DFT results

MgZnYSi2 [#47] by SCAN → electronic density of states near the Fermi level (within about 0.4 eV) 0.295 states/eV per atom
TaB2F8 [#12] by TASK → electronic density of states near the Fermi level (within about 0.4 eV) 0.329 states/eV per atom
In4SbN3 [#215] by TASK → electronic density of states near the Fermi level (within about 0.4 eV) 0.293 states/eV per atom
BaMgGa3 [#22] by OFR2 → electronic density of states near the Fermi level (within about 0.4 eV) 0.336 states/eV per atom